Simulation summary

Al2HfO6Sr (I-42m) by HSE06@PBE → calculated bandgap 5.06 eV